First-principles data

(11-20) Ga3PAsSb surface [P3m1], thickness t = 4.0 Å; LDA; calculated bandgap: 1.41 eV
CdSnS2 [R3m], sheet, 3 layers; rev-vdW-DF2; energy of cleavage: 0.33 J/m2
GeSi3C3Sn [P3m1], point defect Al_Ge, on 1 of 4 sublattice sites; PET-OMat-S (machine-learned potential); substitution energy: 0.02 eV
(11-20) ScTlSe2 surface [R-3m], thickness t = 7.8 Å; GGA-PBEsol; mean nearest-neighbour (NN) spacing: 2.713 Å; extent of the slab's atomic coordinates along the surface normal: 6.127 Å; shortest interatomic distance: 2.546 Å
GaScAl2B2N6 [Cm]; PET-OMAD-S+D3(BJ) (machine-learned potential); volume per atom: 9.3 Å³ per atom
(11-20) B2NP surface [P3m1], thickness t = 8.6 Å; r²SCAN (remark: doubtful: it includes the strain energy of another functional's geometry); surface formation energy: -0.12 J/m2
Ga6AsSb5 [Cm]; GGA-PBE; formation energy from the elements: -0.18 eV/atom
Zr3RuW2Si3, slab cut parallel to the (010) plane, film thickness ca. 12 Å, Miller–Bravais indices {10-10} in the hexagonal parent, Pt substitution at the outermost Si positions; GGA-PBE; mean nearest-neighbour (NN) spacing: 2.595 Å; vertical distance between the top and bottom atoms: 10.60 Å; separation between a replacement atom and the closest atom in the rest of the thin film: 2.647 Å
Ti3CN2 [P-3m1], point defect C_N^{0}, 24-site supercell, all Δμ = 0 relative to the elemental phases; PET-OMat-S (machine-learned potential); defect formation energy: 1.68 eV
TiIrO4 [Cmmm], (010) surface, 12.9 Å film; GGA-PBEsol; electronic density of states near the Fermi level (within about 0.2 eV): 0.482 states/eV per atom
(110) BC2N surface [P222_1], thickness t = 12.8 Å; MS2 (remark: doubtful: it includes the strain energy of another functional's geometry); surface formation energy: 3.44 J/m2
NiPd, slab cut parallel to the (110) plane, ~8 Å slab cut parallel to {100} of the cubic parent structure, with Co occupying the outermost Ni sites; GGA-PBEsol; electronic density of states near the Fermi level (within about 0.2 eV): 1.623 states/eV per atom; spin polarisation near the Fermi level: -78.38 %; maximum atom-resolved spin moment: 2.106 Bohr magnetons